1. amorphous Si3N4 with 4.3 NH2 and 4.3 NH per nm², carrying the product of N-H* + Ru(EtCp)2 → N-Ru(EtCp)* + EtCpH, reaction Ru(EtCp)* + H2 → RuH* + EtCpH, surface cell area 1.16 nm²: r²SCAN+rVV10 (remark: its edge-sharing tetrahedra may be unusually reactive; one patch of a glass that a learned potential made; the precursor's own reaction is doubtful; the slab has a lower form) length of the new Ru-H bond in the product 1.58 Å